DFT results

1. CsAsS2 in R3m: r²SCAN V/N 38.9 Å³/atom
2. Li2TiGeO5 in Pmn21: r²SCAN formation enthalpy -2.53 eV per atom